crystal, symmetry, functional, V/N [Å³/atom]
Ti2GaB, "P63/mmc, No. 194", DFT (PBEsol), 14